Simulation summary

the Boltzmann equation for a metal (on r²SCAN's electron-phonon coupling, with PBEsol's spin-orbit correction) predicts that B2 TaMo (spin-orbit: if heavy) has a phonon contribution to the electrical resistivity at 300 K of 4.53 micro-ohm cm, a lowest principal value of ρ_e-ph at 300 K from r2SCAN with any correction for spin-orbit interaction of 4.53 micro-ohm cm, a ρ_max/ρ_min over directions (r2SCAN, SOC-corrected where applicable) of 1.00, an electron MFP at 300 K (r²SCAN, incl. SOC correction if any) of 16.6 nm, a Drude relaxation time at 300 K (r2SCAN, with any spin-orbit correction) of 17.4 fs and a r2SCAN square-wire resistivity ρ (w = 8 nm, T = 300 K, any SOC correction included) of 14.2 micro-ohm cm.
r²SCAN+rVV10 gives AgBS2 (R3c) a ΔH_f of -0.35 eV atom⁻¹.
r²SCAN+rVV10 predicts that orthorhombic Sr2ZnAs2 (101) (Ibam) has a surface energy γ of 0.77 J/m^2.
Meep, on r²SCAN with the gap of HSE06 gives ZrCoAs (F-43m) a wire grid polarizer contrast ratio at 365 nm of 52.0 dB and a wire-grid transmission for the passed polarisation at 365 nm of 52 %.
DFT-r2SCAN gives double perovskite La2MgTiO6 a theoretical density of 6.06 g/cm³, an energy above the convex hull of competing phases of -29 meV atom⁻¹ and a cohesion energy of 6.70 eV atom⁻¹.
r²SCAN+rVV10, from the Fermi surface gives tetragonal Rb3BaBi4O12 (P4/mmm) an average plasma frequency ω_p of 2.86 eV.
r²SCAN+rVV10 gives trigonal ZrSnSi2Se6 (P-31c) a ΔH_f of -0.76 eV atom⁻¹.
r²SCANh predicts that trigonal BaTa2O6 (P-31m) has a volume of 15.6 Å³ per atom.